We ran RPBE on the Σ5 (210)[001] symmetric tilt CSL boundary in L1₂ Al$_{3}$Sc with Sc substituted by Al (one antisite per 1.12 nm² of boundary area) (remark: not checked against measurements; the antisite atom relaxes over 1 Å off that site) and found that its solute segregation energy to the energetically preferred site from a substitutional site in bulk Al$_{3}$Sc (negative if bound) is -0.34 eV.